formula; symmetry; method; formation enthalpy [eV/atom]; measured
monoclinic Ca₂GaGeN; P2₁/m; r2SCAN+rVV10; -0.88; -
Sb4As3; R-3m; r2SCAN+D4; 0.01; -
Sc3MgAg4; Im-3m; r²SCAN; -0.23; -
Sc2SiS; R-3m; r²SCAN; -1.42; -
monoclinic Li₂NiO₂F; C2/m; r2SCANh; -2.15; -
tetragonal lanthanum arsenate; I4₁/amd; r²SCAN; -2.59; LaAsO4 (P21/c): formation enthalpy = -1556.9 kJ/mol (298 K)
GeSiO4; P3121; r²SCAN; -2.36; -
hexagonal NaHgIn; P6̄m2; r²SCAN; -0.26; -
MnFe5; Amm2; r²SCAN; 0.15; -
monoclinic Ag₂NiO₂; C2/m; r²SCAN; -0.61; -
V3GaN; Cmcm; PBEsol; -0.79; -
monoclinic ScB₃O₆; C2; r2SCANh; -2.90; -
ScTl; P4/mmm; r²SCAN; -0.35; -
cubic Pd₂AuHg; Fm3̄m; r²SCAN; -0.20; -
ThTi2O6; C2/m; r2SCAN+rVV10; -3.66; formation enthalpy = -3095 kJ/mol (monoclinic (thorutite), 298 K)
cubic MgPdTe; F4̄3m; r²SCAN; -0.74; -